Calculated properties

* Ba5As3(10-11) slab (P6_3/mcm), BaAs-terminated, with Ba beneath, from the bulk band edges: r2SCAN+rVV10 CBM depth below vacuum 2.5 eV
* GdRhIn2(001) slab (Cmcm), In-terminated, with GdRh beneath: r2SCAN scalar surface stress ½ Tr f (positive if tensile) 2.0 N/m